Calculated properties

ordered MoS$_{0.5}$SeTe$_{0.5}$, bromine-for-sulfur substitution ($\mathrm{Br_{S}}$) in a sheet, 25% Br
functional: HSE12s
total magnetic moment per cell: 1 μ_B
maximum site-projected spin moment: 0.872 μ_B

α-cristobalite GeO$_2$ (P4$_1$2$_1$2, #92), tungsten-for-germanium substitution ($\mathrm{W_{Ge}}$), 1 in 8
functional: OFR2
total magnetic moment per cell: 1.926 μ_B
maximum site-projected spin moment: 1.343 μ_B

InAl2P3 (P3m1), neutral P vacancy (site 4 of 6), 48-atom cell
functional: v2-sregTM
remark: doubtful: the moment doesn't fit the electron count, so bands are partly filled on this k-mesh
total magnetic moment per cell: 0.588 μ_B
maximum site-projected spin moment: 0.065 μ_B

Ba$_2$ClN (R$\bar{3}$m, #166), oxygen-for-chlorine substitution ($\mathrm{O_{Cl}}$), 25% O
functional: vdW-DF-cx
total magnetic moment per cell: 0.997 μ_B
maximum site-projected spin moment: 0.638 μ_B

Nb$_3$O$_6$Zr (R$\bar{3}$, #148), scandium-for-zirconium substitution ($\mathrm{Sc_{Zr}}$), 1 in 4
functional: r²SCAN
total magnetic moment per cell: 1 μ_B
maximum site-projected spin moment: 0.133 μ_B

ClHSZr (R3m, #160), neutral missing zirconium atom ($\mathrm{v_{Zr}}$), 28-atom cell
functional: mBJ
total magnetic moment per cell: 0.000 μ_B
maximum site-projected spin moment: 0.000 μ_B

CdB2GeO6 (R-3), Be substituting for B, 1 in 8
functional: GGA-PBEsol
total magnetic moment per cell: 0.998 μ_B
maximum site-projected spin moment: 0.135 μ_B

ClCsF$_2$ (Pnnm, #58), neutral missing fluorine atom ($\mathrm{v_{F}}$), 32-atom cell
functional: SOGGA
total magnetic moment per cell: 0.999 μ_B
maximum site-projected spin moment: 0.432 μ_B

SnS2 (R-3m), Rh substituting for Sn (site 2 of 2), 1 in 12
functional: rVV10
remark: doubtful: the moment doesn't fit the electron count, so bands are partly filled on this k-mesh
total magnetic moment per cell: 0.852 μ_B
maximum site-projected spin moment: 0.094 μ_B

CaCl$_4$Mn, aluminum-for-manganese substitution ($\mathrm{Al_{Mn}}$) in a sheet, 1 in 6
functional: r²SCAN
total magnetic moment per cell: 24 μ_B
maximum site-projected spin moment: 4.544 μ_B

CdCu$_2$S$_2$Se$_2$Sn (Fmm2, #42), bismuth-for-tin substitution ($\mathrm{Bi_{Sn}}$), 1 in 4
functional: DFT-LDA
remark: doubtful
total magnetic moment per cell: 0.000 μ_B
maximum site-projected spin moment: 0.000 μ_B

Sr2TiPtO6 (I4/m), Bi substituting for Pt, 1 in 4
functional: vdW-DF2
remark: doubtful
total magnetic moment per cell: 0.105 μ_B
maximum site-projected spin moment: 0.022 μ_B

chalcopyrite AgInS2 (I-42d), Ta substituting for Ag, 1 in 10
functional: r2SCAN+D3(BJ)-ATM
remark: doubtful: the moment doesn't fit the electron count, so bands are partly filled on this k-mesh
total magnetic moment per cell: 1.259 μ_B
maximum site-projected spin moment: 0.526 μ_B

O$_8$Sr$_3$V$_2$ (R$\bar{3}$m, #166), cerium-for-vanadium substitution ($\mathrm{Ce_{V}}$), 1 in 4
functional: TM
remark: doubtful: the moment doesn't fit the electron count, so bands are partly filled on this k-mesh
total magnetic moment per cell: 0.875 μ_B
maximum site-projected spin moment: 0.199 μ_B

Mg$_2$S$_6$SeZn$_5$ (R3m, #160), indium-for-zinc substitution ($\mathrm{In_{Zn}}$) (site 5 of 5), 1 in 15
functional: DFT-LDA
remark: doubtful: the moment doesn't fit the electron count, so bands are partly filled on this k-mesh
total magnetic moment per cell: 0.875 μ_B
maximum site-projected spin moment: 0.367 μ_B

GaS (R$\bar{3}$m, #166), titanium-for-gallium substitution ($\mathrm{Ti_{Ga}}$), 12.5% Ti
functional: rVV10
total magnetic moment per cell: 1 μ_B
maximum site-projected spin moment: 0.662 μ_B

KGeH3 (Pmn21), neutral H vacancy (site 2 of 2), 40-atom cell
functional: r²SCAN
total magnetic moment per cell: 1 μ_B
maximum site-projected spin moment: 0.325 μ_B

F$_6$HfMn (R$\bar{3}$, #148), lutetium-for-hafnium substitution ($\mathrm{Lu_{Hf}}$), 1 in 4
functional: r²SCAN
total magnetic moment per cell: 19 μ_B
maximum site-projected spin moment: 4.453 μ_B

Cr$_3$Mn$_3$O$_8$ (C2/m, #12), tantalum-for-chromium substitution ($\mathrm{Ta_{Cr}}$) (site 1 of 2), 1 in 6
functional: r2SCAN+rVV10
remark: not the ground state
total magnetic moment per cell: 45 μ_B
maximum site-projected spin moment: 4.297 μ_B

ordered Ga$_{0.5}$Al$_{0.5}$P$_{0.5}$As$_{0.5}$ (Pmm2, #25), neutral gallium on the arsenic site ($\mathrm{Ga_{As}}$), 32-atom cell
functional: v2-sregTM
remark: doubtful
total magnetic moment per cell: 0.236 μ_B
maximum site-projected spin moment: 0.047 μ_B

ordered Ge$_{0.75}$Si$_{0.25}$C (P$\bar{6}$m2, #187), neutral germanium self-interstitial ($\mathrm{Ge_{i}}$), 32-atom cell
functional: DFT-LDA
total magnetic moment per cell: 0.001 μ_B
maximum site-projected spin moment: 0.000 μ_B

Ga$_4$W (Im$\bar{3}$m, #229), neutral tungsten on the gallium site ($\mathrm{W_{Ga}}$), 25-atom cell
functional: GGA-PBEsol
remark: doubtful: the moment doesn't fit the electron count, so bands are partly filled on this k-mesh
total magnetic moment per cell: 2.832 μ_B
maximum site-projected spin moment: 1.334 μ_B

CaCoF$_5$ (C2/c, #15), neutral missing fluorine atom ($\mathrm{v_{F}}$) (site 3 of 3), 28-atom cell
functional: r²SCAN
remark: not the ground state
total magnetic moment per cell: 15 μ_B
maximum site-projected spin moment: 3.141 μ_B

ThFe4P12 (Im-3), neutral Fe-on-P antisite, 34-atom cell
functional: GGA-PBEsol
total magnetic moment per cell: 1 μ_B
maximum site-projected spin moment: 1.114 μ_B